DFT results

GGA-PBEsol run on cesium hexachlororuthenate (space group Fm3̄m) finished: ω_max(Γ) of the simulation cell = 326.8 cm^-1, highest spin magnetic moment among all atomic sites = 1.308 μ_B
r²SCAN run on ordered Sc₀.₂₅Ga₀.₂₅Al₀.₅N (space group P4̄2m), under biaxial strain of +1.5% in the (001) plane, other dimensions fixed finished: E(ε) − E(0) = 6.239 meV atom⁻¹, half-trace of the in-plane stress tensor (compression negative) = 5.736 GPa
PET-OMAD-S+D3(BJ) (machine-learned potential) run on ordered RhAsSe₀.₂₅S₀.₇₅ (space group R3) finished: volume = 15.8 A^3/atom
GGA-PBEsol run on SiWO₅ (space group C2/c) finished: average ε_∞ = 4.723, mean long-wavelength refractive index = 2.173